DFT results

Task: estimate the PET-OMat-S (machine-learned potential) result for tetragonal LiZn (P4/mmm, No. 123) (remark: doubtful).
Answer: enthalpy of formation -0.17 eV atom⁻¹

Q: What does HSE06@PBE give for rhombohedral AsI3 (R-3, No. 148)?
A: The calculated lowest direct bandgap is 2.905 eV.

Q: What does HSE03 give for rhombohedral InGa3AlP5 (R3m, No. 160) (+2.25% equibiaxial strain in (0001))?
A: The calculated band gap is 1.65 eV.

Task: estimate the PBE result for monoclinic Ca3WO6 (P21/c, No. 14) (+1.6% equibiaxial strain in (001)).
Answer: avg. in-plane stress (+ = tension) 3.725 GPa